## NiPtCuAl5 [#99]
PBEsol+DMFT results
largest lasting moment of a d shell in the paramagnet: 0.030 μB
largest instantaneous moment of a d shell: 0.903 μB
mass enhancement of the quasiparticles: 1.026

## CdMoF6 [#194], on the lattice of HgMoF6
PBEsol+DMFT results
largest lasting moment of a d shell in the paramagnet: 1.743 μB
largest instantaneous moment of a d shell: 2.041 μB